First-principles data

| Crystal | Symmetry | Case | Theory | Remark | Conduction-band effective mass [m₀] | measured |
|---|---|---|---|---|---|---|
| delafossite CuGaO2 | R-3m, no. 166 | +1.12% shear strain between [1-100] and [0001] | GGA-PBEsol | - | 0.47 | - |
| PF3 | Ama2, no. 40 | at 4 GPa | SG4 | doubtful | 2.49 | - |
| Pb4MgS3Se2 | I4mm | +4.5% shear strain between [100] and [001] | r²SCAN | doubtful: the cells may differ in a second way, such as a distortion that only some of them made, so their differences needn't come from the stated change | 0.33 | - |
| Mg3Cd3S4Se2 | P3m1, no. 156 | - | PBEsol+D3 | - | 0.17 | - |
| CsGeO6Cl | P312, no. 149 | +0.8% uniaxial strain along [11-20] | optB88-vdW | - | 0.65 | - |
| CsInMo2O8 | P-3m1, no. 164 | +1.2% uniaxial strain along [11-20] | GGA-PBEsol | doubtful | 2.73 | - |
| Si2CN4 | Aea2, no. 41 | +1% uniaxial strain along [010], other dimensions held | HSE | - | 0.93 | - |
| C6Al2Cl10N2S4 | P-1 | at 1.5 GPa | rVV10 | doubtful | 1.69 | - |
| YTaO4 | Cmc21 | - | revTPSS | - | 1.56 | - |
| Rb2KCu3P2 | R-3m, no. 166 | - | PBEsol+D3(BJ) | - | 0.49 | - |
| WO3 | P-421m, no. 113 | - | GGA-PBEsol | doubtful | 0.33 | WO3 (P21/c): electron mass 0.9 m_e (298 K, approximate value) |
| CaB2F8 | P-3m1 | -0.8% biaxial strain in the (0001) plane | r²SCAN+rVV10 | - | 0.72 | - |